{"formula": "initially bare Si₀.₅Ge₀.₅(100)-p(2×2) with buckled dimers after adsorption of 13.1 H per nm²", "case": "reaction H(g) → H(surface), 1.23 nm² cell", "xc": "HSE06//r²SCAN+rVV10", "remark": "r2SCAN+rVV10 missed its lab check on metals; a rebuilt layer, which a real surface needn't reach; one random arrangement of the alloy", "mean reaction energy (from zero up to this coverage) [eV]": -2.69}
{"formula": "clean (110)-oriented GaAs surface", "case": "reaction PH2C(CH3)3(g) → PHC(CH3)3* + H* (dissociative adsorption; PHC(CH3)3 goes to the As atom and H to the Ga atom) at two top atoms that face each other across a trough (bare Ga and bare As), 1.35 nm² cell", "xc": "HSE06-D3(BJ)//r²SCAN+rVV10", "remark": "not checked against measurements", "adsorption energy before reaction (negative if bound) [eV]": -1.42, "reaction energy (from the separated reactants to the product) [eV]": -0.44}
{"formula": "hexagonal Os", "sg": "P6₃/mmc, No. 194", "case": "Li solute", "xc": "PBEsol on r²SCAN geometries", "remark": "the same calculation in r2SCAN missed its lab check on differences between solutes", "equilibrium activation energy of diffusion by vacancies, from its most stable site [eV]": 6.07}
{"formula": "the aqueous cleavage of the Si-N bond of Si(NHSiH3)3-NH2 (a cluster model of silicon nitride) by NH3", "case": "3 further explicit waters, etchant at 1 mol/L, associative path", "xc": "LC-ωPBE-D3(BJ)/SMD//B3LYP-D4", "remark": "this method missed its lab check; the change with temperature is unreliable; ωB97M-V's Si-N barriers are far below those from measured etch rates", "log10 of the Eyring rate per bond in s⁻¹ (80 °C, 1 mol/L of etchant)": 0.8}